Compound, Space group, System, Theory, Result, observed
Cs2I4Mg, Ama2, -, r2SCAN+rVV10, magnetic moment 0.00 μB per atom, -
lanthanum oxyselenide, Amm2, -, PBE, heat of formation -3.07 eV atom⁻¹, -
Br7Nb3S, P3m1, -, HSE06+D3, computed band gap 1.62 eV, -
BaMg5Sb4, Pmmn, -, r²SCAN, mass density 4.10 g/cm3; E_hull (compound itself excluded from the hull) 33 meV atom⁻¹; cohesive energy per atom 2.79 eV atom⁻¹, -
AlF6MnRb, Imma, -, r2SCAN+U, maximum magnetic moment on an individual atom 4.23 μB; magnetization 0.00 T; E(lowest non-FM order) − E(FM) -6 meV per magnetic atom, -
Cu7S6, R-3m, -, r²SCAN, heat of formation -0.22 eV atom⁻¹, -
Rb4Cu4S5, Cmmm, -, r²SCAN, relative contribution of sulfur p orbitals to the density of states at the Fermi energy 59 %, -
Be13K, Fm-3c, -, r2SCAN+rVV10, volume per atom 10.1 A^3/atom, -
K2O10SbV3, Pna21, element: V, PBEsol+U+V (U and V by linear response), maximum atomic moment m_max within PBEsol+U+V 1.52 μB, -
gadolinium ditelluride, P4/nmm, -, r²SCAN, heat of formation -1.36 eV atom⁻¹, -
cubic K2SnCl6, Fm-3m, -, r2SCAN+rVV10, mass density 2.82 g/cm3; E_hull (compound itself excluded from the hull) 6 meV atom⁻¹; cohesive energy per atom 3.25 eV atom⁻¹, density = 2.71 g/cm³ (cubic)
Cs4SnCl6, R-3c, -, r2SCAN+rVV10, heat of formation -2.05 eV atom⁻¹, -